Simulation summary

With MACE-MPA-0 (machine-learned potential), we obtain for BAlN₂ [P4̄m2, No. 115] an average volume per atom of 8.1 Å^3/atom. With GGA-PBEsol, we obtain for Ge5C3 [Pm] (at 3 GPa) an average volume per atom of 13.4 Å^3/atom.